Simulation summary

## zinc-blende GaP, Ir atom occupying a Ga lattice site (IrGa), net spin 1 μB at charge +1 and 0 μB at charge 0
r2SCAN results
remark: the spin is unsure; other motions may carry the capture; such barriers missed their lab check, and real ones can be far lower
electron capture barrier from Marcus theory (initial charge state +1): 1.42 eV

## Si(100)-(2×1), with one H on each dimer atom, after adding 2.5 HCl per nm², one impact of a neutral 25 eV Ar atom, incident along the normal, on a line that passes 0.89 Å from H 0.8 Å below the top and 0.40 Å from Si 2.1 Å below the top, slab at 0 K
PBEsol on r2SCAN geometries results
remark: not checked against measurements; a longer run might end differently; one trajectory, not a mean
lasting change in total energy on going from the undisturbed target and free incident particle to the relaxed target plus any departed particles at rest: 2.76 eV

## BP in F-43m, substitutional Sc solute on the B site at a coherent (111) twin boundary, a rotation twin, charge 0
r2SCAN (VASP) results
scandium Bader net charge at the nearest site to the fault plane: 1.5 e
d<sub>min</sub>(Sc–P) at the site closest to the fault plane: 2.314 Å
off-site shift Δr(Sc) at the site closest to the fault: 0.90 Å
Bader charge of Sc far from the fault: 1.5 e
shortest Sc–P bond length far from the fault: 2.311 Å
Sc off-site displacement (far from the fault plane): 0.88 Å

## sinoite (Si<sub>2</sub>N<sub>2</sub>O), Ni atom occupying a Si lattice site (NiSi), net spin 4 μB at charge 0 and 3 μB at charge -1
r2SCAN results
remark: the spin is unsure; such values missed their lab check
energy released on relaxing charge state 0 from the equilibrium geometry of charge state -1 to its own: 0.53 eV
Huang–Rhys factor for lattice relaxation after the charge-state change -1 → 0, evaluated in charge state 0: 6.8
1D effective phonon energy ħΩ, charge 0, 0/-1 CCD: 58 meV
energy released on relaxing charge state -1 from the equilibrium geometry of charge state 0 to its own: 0.59 eV
Huang–Rhys factor for lattice relaxation after the charge-state change 0 → -1, evaluated in charge state -1: 7.3
1D effective phonon energy ħΩ, charge -1, 0/-1 CCD: 63 meV